First-principles data

formula & space group & system & functional & remark & result \\
\hline
a free-standing (001) film of 8 cation layers cut from polar orthorhombic (Pca21) Hf0.5Zr0.5O2 & - & polar axis c, Hf and Zr in alternate planes, with 2 H2O taken up on each face per 26 Å² cell, faces named by its polarization as cut & r2SCAN+rVV10 & not checked against measurements; the film left that phase as it relaxed, and what it became depends on the search & change from the bulk in the spacing between cation layers 1 and 2 (counted from the polarization's positive face) 9.5 %; change from the bulk in the spacing between cation layers 2 and 3 (counted from the polarization's positive face) -7.4 %; change from the bulk in the spacing between cation layers 3 and 4 (counted from the polarization's positive face) 11.4 %; change from the bulk in the spacing between cation layers 4 and 5 (counted from the polarization's positive face) -8.1 %; change from the bulk in the spacing between cation layers 5 and 6 (counted from the polarization's positive face) 11.4 %; change from the bulk in the spacing between cation layers 6 and 7 (counted from the polarization's positive face) -7.4 % \\
amorphous InGaZnO$_{4}$ with a low mass density of 5.53 g cm⁻³ & - & O atom (neighbours Ga at 1.89 Å (which has 4 O), Zn at 2.07 Å (5 O), In at 2.18 Å (5 O), In at 2.34 Å (6 O); H at 2.25 Å; 2.25 Å from the defect) at interstitial H (charge 0; as H on metal; nearest metals Zn at 1.8 Å, In at 2.4 Å, Zn at 2.5 Å, In at 2.9 Å and Ga at 3.2 Å) & DFT (r2SCAN) & a learned potential made the glass; this form is never the stable one in HSE06 & net s spin on the atom (in its PAW sphere) 0.006 electrons; net p spin on the atom (in its PAW sphere) 0.066 electrons \\
clean Pt(111) slab & - & 0.80 nm² slab cell & RPBE//r2SCAN+rVV10 & r2SCAN+rVV10's magnetism here may be an artefact & work function 5.50 eV \\
4H-SiC & - & nearest-neighbor O$_{C}$–N$_{C}$ pair, lowest formation energy configuration for each q & DFT (r2SCAN) & not checked against measurements & lowest principal value of the elastic dipole (positive if it expands the crystal) (charge +1, Fermi level at the valence band top) -14.6 eV; middle principal value of the elastic dipole (positive if it expands the crystal) (charge +1, Fermi level at the valence band top) -3.4 eV; highest principal value of the elastic dipole (positive if it expands the crystal) (charge +1, Fermi level at the valence band top) 22.0 eV \\
SiOCN (amorphous, 11 at% H, model formula Si$_{40}$O$_{40}$N$_{18}$C$_{10}$H$_{14}$) & - & one Cl2 molecule, at rest in the lowest-energy site of one cell, centered 3.14 Å from the nearest atom of the pristine glass, shortest contact Cl–N 2.52 Å & r2SCAN+rVV10 & the glass is a bond-switching model; for the intact gas, which may also react with the glass & harmonic wavenumber of the guest with the glass held still (highest mode) 410 cm-1; harmonic wavenumber of the guest with the glass held still (2nd highest mode) 150 cm-1; harmonic wavenumber of the guest with the glass held still (3rd highest mode) 130 cm-1; harmonic wavenumber of the guest with the glass held still (4th highest mode) 100 cm-1; harmonic wavenumber of the guest with the glass held still (5th highest mode) 60 cm-1; harmonic wavenumber of the guest with the glass held still (6th highest mode) 50 cm-1 \\
an isolated pair of neutral Cl and Rb atoms & - & lowest electronic state found, spin-unrestricted & scalar-relativistic r2SCAN & - & expectation value of S² (1.1 Å apart) 2.00; expectation value of S² (1.2 Å apart) 0.00; expectation value of S² (1.3 Å apart) 0.00; expectation value of S² (1.4 Å apart) 2.00; expectation value of S² (1.5 Å apart) 2.00; expectation value of S² (1.6 Å apart) 0.00 \\
rutile SnO$_{2}$ & - & K$_{Sn}$ center & DD-RSH-CAM & the host's gap may be too wide & transition level above valence band (+1/-1) 2.08 eV; transition level below conduction band (+1/-1) 2.06 eV; transition level above valence band (-1/-2) 2.66 eV; transition level below conduction band (-1/-2) 1.48 eV; transition level above valence band (-2/-3) 3.01 eV; transition level below conduction band (-2/-3) 1.13 eV \\
F on O's site in amorphous In-Ga oxide (In:Ga = 1:2) & - & mean over 4 sites with 2 In + 1 Ga around the defect's anion, Fermi level at the conduction band minimum, against ½F2 and ½O2 & hybrid DFT (HSE06) & a learned potential made the glass; not checked against measurements; some sites trap no further electrons & formation energy (charge +1) -0.48 eV \\
elementary step NH$_{3}$* + O* ⟶ NH$_{2}$* + OH* on O-precovered Ru(0001) at 11.8 O per nm² & - & slab cell with a surface area of 1.02 nm² & r2SCAN+rVV10//rev-vdW-DF2 & not checked against measurements & reaction energy (each species adsorbed separately) 0.93 eV \\
an O vacancy near the interface of amorphous HfO2 on amorphous InGaZn4O7 & - & 1.8 Å into the amorphous HfO2 from interface 1, total charge +2, reaction: H in the O vacancy + H on a nearby anion → the vacancy + H2 & hybrid DFT (HSE06) & one path at one site in one model; may include a change elsewhere in the stack; the reactants have a lower arrangement; not checked against measurements & forward barrier 0.09 eV; reaction energy (final less initial state) -0.71 eV \\
aqueous cleavage of the Sn-O bond of Sn(OH)3-OSn(OH)2CH3 (a cluster model of a tin-oxo resist) by acid hydrolysis with H3O⁺ & - & extra explicit H2O: 3, etchant: 1 mol/L, reaction type: hydrolysis & r2SCAN-D4/SMD//B3LYP-D4 & this method missed its lab check; the metal has fewer neighbors than in many solids, so may react far more easily than its film; the metal may hold too few waters; ωB97M-V's barriers on metals are below measured ones; forms with a further bridge, which can be much lower, were left out & Gibbs energy barrier at 25 °C (largest rise from the reactants or any minimum reached first) 62.4 kJ/mol; log10 of the Eyring rate per bond in s⁻¹ (25 °C, 1 mol/L of etchant) 1.9 \\
the gas-phase ligand exchange IrCp(CO)2 + AlH3 → IrH(CO)2 + AlH2Cp & - & - & PW6B95-D3(BJ)//ωB97X-D3(BJ) & not checked against measurements & reaction enthalpy at 298 K 104.5 kJ/mol \\
beta-Si$_{3}$N$_{4}$ & P6$_{3}$/m & nearest-neighbor v$_{Si}$–C$_{Si}$ pair, spin-1 center in the 0 charge state, symmetry close to C1 & PBEsol on HSE06 geometries & the ground state is unsure & net spin on all the C atoms 0.00 electrons; net spin on all the N atoms 1.93 electrons; net spin on all the Si atoms 0.07 electrons \\
gaseous CoMe(CO)3 & - & name: tricarbonyl(methyl)cobalt & PBE0-D3(BJ)//ωB97X-D3(BJ) & a ground state's spin is unsure & electronic energy of the triplet relative to the singlet 0.11 eV \\
CH$_{3}$CHNC(CH$_{3}$)NC(CH$_{2}$)CH$_{3}$ adsorbate on Ni-terminated δ-Ni$_{2}$Si(100) (lattice axes b < a < c) & - & - & RPBE//rev-vdW-DF2 & the same calculation in rev-vdW-DF2 missed its lab check & adsorption energy (negative if bound) -0.99 eV; formation energy (against CH4(g), NH3(g) and H2(g)) 8.90 eV \\
S segregated to the coincidence interface between Ir(111) and TiN(001) & - & substituting on the most compressed Ir site, one solute atom per 1.02 nm², matched at 16:11 surface cells, rotated by 4.3°, TiN strained by 3.6% and 0.3% & DFT (r2SCAN) & not checked against measurements; an idealized interface, with no sites tried inside the TiN & segregation energy from a substitutional site in bulk Ir (negative if bound) -0.44 eV \\
F⁻-induced Si–C bond scission in Si(OH)$_{2}$F–CH$_{3}$ (low-k SiCOH cluster model) in aqueous solution & - & with 3 extra explicit water molecules and 1 M etchant, via an associative route & DLPNO-CCSD(T)/CBS//B3LYP-D4 plus ωB97M-V/SMD solvation & this method missed its lab check & Gibbs energy barrier at 25 °C (largest rise from the reactants or any minimum reached first) 176.7 kJ/mol; log10 of the Eyring rate per bond in s⁻¹ (25 °C, 1 mol/L of etchant) -18.2 \\
aqueous half-reaction [MoO(OH)3(H2O)] + H2O + e⁻ ⇌ [Mo(OH)5(H2O)]⁻ & - & - & LC-ωPBE-D3(BJ)/SMD//B3LYP-D4 with no outer waters and a literature proton hydration energy & the same calculation in ωB97M-V/SMD missed its lab check; the method's mean absolute error on like measurements is 0.44 V & standard reduction potential vs SHE -1.02 V \\
Pca2_1 ZrO$_{2}$ (100) slab in vacuum (6 cation layers) & - & polar axis along c, 1 HCl adsorbed on each surface per 26 Å² cell & r2SCAN+rVV10 & not checked against measurements & spacing between cation layers 1 and 2 (counted from the surface, mean of both faces) 2.654 Å; spacing between cation layers 2 and 3 (counted from the surface, mean of both faces) 2.650 Å; spacing between cation layers 3 and 4 (counted from the surface, mean of both faces) 2.646 Å \\
the gas-phase ion-pair formation e⁻ + CH2ClCH2Cl → CH2Cl⁺ + CH2Cl⁻ + e⁻ & - & parent molecule: 1,2-dichloroethane & CCSD(T)//ωB97X-D3(BJ) & not checked against measurements & thermochemical threshold energy at 0 K 11.74 eV \\
initially bare amorphous Al$_{2}$O$_{3}$ surface at an adsorbed HCl coverage of 9.9 nm⁻² & - & 1.11 nm² slab cell & r2SCAN+rVV10 & a rebuilt layer, which a real surface needn't reach; one patch of a glass that a learned potential made & mean Bader charge before the modification (lifted surface O bonded to 1 H of the added atoms) -1.74 e; mean Bader charge after the modification (lifted surface O bonded to 1 H of the added atoms) -1.52 e; mean length of the intact back bonds to Al before the modification (lifted surface O bonded to 1 H of the added atoms) 1.869 Å; mean length of the intact back bonds to Al after the modification (lifted surface O bonded to 1 H of the added atoms) 1.820 Å \\
RuAl & Pm$\bar{3}$m & Pd$_{Al}$ center, rich conditions defined by equilibrium with the elemental solids or by vacancy formation energies falling to zero, other intermetallic or compound phases disregarded & optB86b-vdW on r2SCAN geometries & not checked against measurements & solution energy (Ru-rich, Pd from bulk Pd) 0.92 eV; solution energy (Al-rich, Pd from bulk Pd) 2.18 eV \\
Al(CH3CH(CH2)CH3)2Cp adsorbed on Al-terminated Al3Ti(110) & - & - & rev-vdW-DF2 & - & zero-point energy change on adsorption 0.01 eV; net Bader charge on the adsorbate -0.09 e; work function change on adsorption (one adsorbate per 1.87 nm²) -0.61 eV; highest harmonic wavenumber of the adsorbate 3134 cm-1 \\
Σ9 (221)[1-10] symmetric tilt grain boundary in CsCl-type RhAl & - & - & DFT (r2SCAN) & not checked against measurements & grain boundary energy 1.575 J/m²; excess volume per area 0.45 Å \\